Simulation summary

hybrid DFT (HSE06) predicts that Ni substituting for Cu in La3Cu2Zn7 (space group C2/m) (1 in 6) has a substitutional energy of -0.03 eV.

DFT (r2SCAN) gives Zn substituting for Pd in ZrRhPdAu (space group Pmmm) (1 in 8) a substitutional energy of 1.74 eV.

DFT-PBEsol gives a W-for-In substitution (W_{In}) in Pd₃In (space group Pm3̄m) (1 in 8) a substitutional energy of 0.39 eV.

DFT (LDA) predicts that an In-for-Cd substitution (In_{Cd}) (site 1 of 2) in Cd₂Zn₂S₃Se (space group R3m) (1 in 8) (remark: doubtful: it includes the strain energy of another functional's geometry) has a substitutional energy of 0.97 eV.

DFT (r2SCAN) gives a Se-for-Te substitution (Se_{Te}) (site 1 of 5) in Ge₈S₃Te₅ (space group Pm) (1 in 10) (remark: doubtful: it includes the strain energy of another functional's geometry) a substitutional energy of -0.22 eV.

DFT (r2SCAN) predicts that a Ga-for-Si substitution (Ga_{Si}) (site 5 of 5) in W₃Si₅C₈ (space group Cm) (1 in 10) has a substitutional energy of 1.26 eV.

DFT-PBEsol predicts that Zn substituting for Ga (site 1 of 3) in Ba2Pd3Ga4Sn (space group C222) (1 in 12) has a substitutional energy of 0.37 eV.

DFT-PBEsol predicts that Ta substituting for Sn (5-fold site) in ZrSnS2Se2 (space group Cm) (1 in 4) has a substitutional energy of -1.79 eV.

AM05 predicts that a Pt-for-Co substitution (Pt_{Co}) (next to 7 Co, 6 Ge and 1 Ni) in Co₅Ni₂Ge₄ (space group P3m1) (1 in 15) (remark: doubtful: it includes the strain energy of another functional's geometry) has a substitutional energy of -0.17 eV.

SevenNet-0 (machine-learned potential) gives a La-for-Sr substitution (La_{Sr}) in SrMgH₄ (space group Cmc2₁) (1 in 8) a substitutional energy of -0.56 eV.

DFT-PBEsol predicts that Ni substituting for Au in MnPd9Au2 (space group P4/mmm) (1 in 8) has a substitutional energy of 0.53 eV.

DFT (LDA) gives a Bi-for-Pb substitution (Bi_{Pb}) in PbB₂ZrO₆ (space group R3̄) (1 in 7) (remark: doubtful: it includes the strain energy of another functional's geometry) a substitutional energy of 2.63 eV.

DFT-PBEsol predicts that Mg substituting for V in Y2V2O7 (space group Fd-3m) (1 in 8) has a substitutional energy of -0.30 eV.

vdW-DF-cx gives a Bi-for-Se substitution (Bi_{Se}) (site 3 of 7) in TiMo₃Se₇Te (space group P1) (1 in 14) (remark: doubtful: it includes the strain energy of another functional's geometry) a substitutional energy of 2.02 eV.

DFT (r2SCAN) predicts that an Al-for-As substitution (Al_{As}) (next to 6 Os and 3 Zr) in ZrOsAs (space group P31m) (1 in 9) has a substitutional energy of -0.94 eV.

DFT-PBEsol gives a Si-for-Al substitution (Si_{Al}) (site 2 of 2) in defect chalcopyrite CdAl₂S₄ (space group I4̄) (1 in 10) a substitutional energy of 2.82 eV.

PET-OMat-S+D3(BJ) (machine-learned potential) gives an Al-for-Si substitution (Al_{Si}) (site 2 of 4) in RuSi₄P₄ (space group P1) (1 in 16) a substitutional energy of 0.24 eV.

DFT (r2SCAN) gives a Ru-for-Si substitution (Ru_{Si}) in Mg₂SiO₄ (space group Cmc2₁) (1 in 6) a substitutional energy of 5.26 eV.

DFT (LDA) predicts that a C-for-P substitution (C_{P}) (site 1 of 4) in In₂PAs (space group R3m) (1 in 12) (remark: doubtful: it includes the strain energy of another functional's geometry) has a substitutional energy of 3.46 eV.

optB88-vdW gives a Sr-for-Ba substitution (Sr_{Ba}) in BaMgAu (space group P6̄m2) (1 in 8) (remark: doubtful: it includes the strain energy of another functional's geometry) a substitutional energy of -0.03 eV.

BEEF-vdW gives a Hf-for-Cu substitution (Hf_{Cu}) in Cu₃N (space group Pm3̄m) (1 in 24) (remark: doubtful) a substitutional energy of 0.07 eV.

rev-vdW-DF2 predicts that Rb substituting for Ba in BaNi3Ga2 (space group P-1) (1 in 4) (remark: doubtful: it includes the strain energy of another functional's geometry) has a substitutional energy of 1.55 eV.

DFT-PBEsol gives a Ga-for-Al substitution (Ga_{Al}) (site 3 of 3) in Sr₂Au₃AgAl₄ (space group C222) (1 in 12) a substitutional energy of -0.04 eV.

DFT-PBEsol gives In substituting for Zn in ZnCd3Se4 (space group P-43m) (1 in 4) a substitutional energy of 0.87 eV.

PET-MAD-S 1.6 (machine-learned potential) gives an Ag-for-In substitution (Ag_{In}) in PdAu₄In₂ (space group Cmmm) (1 in 8) a substitutional energy of 0.72 eV.

DFT-PBEsol predicts that a Na-for-Ca substitution (Na_{Ca}) (site 2 of 3) in Ca₂MgAg₃ (space group P3̄m1) (1 in 12) has a substitutional energy of 0.92 eV.

DFT-PBEsol predicts that As substituting for Sb in Zr5TaSb2 (space group C2/c) (1 in 8) has a substitutional energy of -0.36 eV.

DFT (LDA) gives a Re-for-Sc substitution (Re_{Sc}) in cubic ScN (1 in 16) (remark: doubtful: it includes the strain energy of another functional's geometry) a substitutional energy of 3.95 eV.

DFT (r2SCAN) predicts that Pb substituting for Cu in wurtzite-stannite Cu2ZnGeS4 (space group Pmn21) (1 in 8) has a substitutional energy of 2.00 eV.

DFT (r2SCAN) predicts that an In-for-Al substitution (In_{Al}) in PtNi₃Al₄ (space group I4/mmm) (1 in 16) has a substitutional energy of 1.54 eV.

DFT (LDA) gives As substituting for Si in SrCu3Si2 (space group P63/mmc) (1 in 12) (remark: doubtful: it includes the strain energy of another functional's geometry) a substitutional energy of -0.26 eV.

DFT (LDA) gives an In-for-Pb substitution (In_{Pb}) in zero-dimensional perovskite Cs₄PbBr₆ (1 in 4) (remark: doubtful: it includes the strain energy of another functional's geometry) a substitutional energy of 0.70 eV.